First-principles data

Q: What does mBEEF give for LaAlS2 [Pmn21] (remark: doubtful)?
A: The harmonic mean of the directional hole effective masses is 0.949 m_e.

Task: estimate the DFT (r2SCAN) result for ScInN2 [P3m1] (remark: doubtful).
Answer: harmonic mean of the directional hole effective masses 0.572 m_e

Task: estimate the TASK result for AsSeCl [C2/m, no. 12].
Answer: harmonic mean of the directional hole effective masses 0.731 m_e

Q: What does optPBE-vdW give for ordered Zn0.5Cd0.5AlAsO [P2_1, no. 4]?
A: The harmonic mean of the directional hole effective masses is 0.616 m_e and the E_mix (ref. ZnAlAsO and CdAlAsO, both Pca21) is -2.197 meV per atom.

Q: What does DFT (r2SCAN) give for ScCuOSe [P4/nmm, no. 129] (remark: doubtful)?
A: The harmonic mean of the directional hole effective masses is 0.616 m_e.

Task: estimate the DFT (r2SCAN) result for BaSrSn [F-43m, no. 216].
Answer: harmonic mean of the directional hole effective masses 0.596 m_e

Q: What does hybrid DFT (HSE06) give for Cs2KIrH6 [Fm-3m] (remark: doubtful)?
A: The harmonic mean of the directional hole effective masses is 8.624 m_e.

Task: estimate the DFT (r2SCAN) result for BaScSiF [P4/nmm, no. 129] (remark: doubtful).
Answer: harmonic mean of the directional hole effective masses 1.136 m_e